First-principles data

## InGaZnO$_{4}$ in a low-density amorphous state at 5.24 g/cm³, Ga atom (bonded to 4 O; 3.15 Å from the defect) at interstitial H (charge -1; as H on metal; nearest metals Ga at 1.6 Å, Ga at 2.5 Å, In at 2.7 Å, Ga at 3.2 Å and Ga at 3.8 Å)
r²SCAN results
remark: such values missed their lab check; a learned potential made the glass; usually not the lowest form at this charge
C_Q(⁷¹Ga): -14.4 MHz
EFG asymmetry parameter η: 0.72